Simulation summary

| Crystal | Symmetry | Functional | Result |
|---|---|---|---|
| Ti2FeIrSb2 | R3m | r2SCAN | resistivity times mean free path along worst axis 45.2 ×10⁻¹⁶ Ω m²; spin polarisation of current -88 % |
| Ba2Pt5Au12 | R-3m | r2SCAN | resistivity times mean free path along worst axis 22.4 ×10⁻¹⁶ Ω m² |
| Cr2Rh6Pt | C2/m | r2SCAN | resistivity times mean free path along worst axis 14.9 ×10⁻¹⁶ Ω m² |
| Fe5Si | Cmmm | r2SCAN | resistivity times mean free path along worst axis 13.1 ×10⁻¹⁶ Ω m²; spin polarisation of current 59 % |
| YSc2S3 | Immm | r2SCAN | resistivity times mean free path along worst axis 12.5 ×10⁻¹⁶ Ω m² |
| Nb12Sn3Ge | Pmmm | r2SCAN | resistivity times mean free path along worst axis 13.8 ×10⁻¹⁶ Ω m² |
| La3Pt2Si3 | Cmcm | r2SCAN | resistivity times mean free path along worst axis 76.3 ×10⁻¹⁶ Ω m² |
| BaAu | Pnma | r2SCAN | resistivity times mean free path along worst axis 30.9 ×10⁻¹⁶ Ω m² |
| Y3Bi2Sb | P-3m1 | r2SCAN+rVV10 | resistivity times mean free path along worst axis 73.6 ×10⁻¹⁶ Ω m² |
| Sr5Pd2Ag2 | Cmce | r2SCAN | resistivity times mean free path along worst axis 34.7 ×10⁻¹⁶ Ω m² |
| VMnRh6 | P4/mmm | r2SCAN | resistivity times mean free path along worst axis 15.6 ×10⁻¹⁶ Ω m² |
| Y2Ni4CuAs3 | P-4m2 | r2SCAN | resistivity times mean free path along worst axis 34.0 ×10⁻¹⁶ Ω m² |